At the r²SCAN shifted to the HSE06 gap level, Bi5Nb2O12 [C2/m] shows a refractive index at 589 nm at 3° to the c axis of 1.67, a refractive index at 589 nm nearly normal to the bc plane of 2.65 and a n_b(589 nm) of 2.74.

According to r²SCAN shifted to the HSE06 gap, monoclinic indium sulfide [C2/m] has a refractive index at 589 nm at 46° to the c axis of 2.87, a n_b(589 nm) of 2.94 and an index of refraction at 589 nm along a principal axis tilted 26° from a of 2.95. As measured, In2S3 (γ, P-3m1) has a refractive index of 2.84 (300 K, Sb-doped).

According to r²SCAN+rVV10 shifted to the HSE06 gap, triclinic C₁₂H₁₄MoO₃Si [P1̄] has a refractive index at 589 nm at 45° to the c axis of 1.90, an index of refraction at 589 nm along a principal axis tilted 46° from a of 1.92 and a refractive index at 589 nm in a direction 16° from the b axis of 2.05.

According to r²SCAN+rVV10 shifted to the HSE06 gap, trigonal K₃As₂Br₉ [P3̄m1] has an ordinary refractive index at 589 nm of 2.51 and a n_c(589 nm) of 2.56.

According to r²SCAN+U shifted to the HSE06 gap, monoclinic GaMnF₅ [C2/c] has a n_c(589 nm) of 1.46, a n_b(589 nm) of 1.47 and a RI (589 nm, ⊥ bc plane) of 1.48.

At the r²SCAN+rVV10 shifted to the HSE06 gap level, Bi2Sn6Se9 [Cmcm] shows a refractive index at 589 nm for light polarized along a of 4.55, a n_b(589 nm) of 4.08 and a n_c(589 nm) of 4.89.

At the r²SCAN+U shifted to the HSE06 gap level, RbFeInF6 [C2] shows a refractive index at 589 nm at 3° to the c axis of 1.43, a n_b(589 nm) of 1.44 and a refractive index at 589 nm nearly normal to the bc plane of 1.44.

According to r²SCAN+rVV10 shifted to the HSE06 gap, rhombohedral Bi₂CuCs₅ [R3̄m] has an ordinary refractive index at 589 nm of 3.39 and a n_c(589 nm) of 4.45.

At the r²SCAN+U+rVV10 shifted to the HSE06 gap level, triclinic NiNaCl₄ [P1̄] shows a refractive index at 589 nm in a direction 25° from the b axis of 2.46, a refractive index at 589 nm at 25° to the c axis of 1.92 and an index of refraction at 589 nm along a principal axis tilted 37° from a of 1.82.

At the r²SCAN+rVV10 shifted to the HSE06 gap level, trigonal AgYP₂Se₆ [P3̄1c] shows an ordinary refractive index at 589 nm of 3.01 and a n_c(589 nm) of 2.65.

At the r²SCAN shifted to the HSE06 gap + spin-orbit coupling level, Cs3BiCl6 [C2/c] shows a refractive index at 589 nm at 10° to the c axis of 1.86, a n_b(589 nm) of 1.86 and an index of refraction at 589 nm along a principal axis tilted 20° from a of 1.88. In experiments on Cs3BiCl6 (C2/c), the refractive index is 1.734 (at 589 nm, least principal value).

At the r²SCAN shifted to the HSE06 gap level, orthorhombic RbCsSbF₅ [Cmcm] shows a refractive index at 589 nm for light polarized along a of 1.61, a n_b(589 nm) of 1.55 and a n_c(589 nm) of 1.60.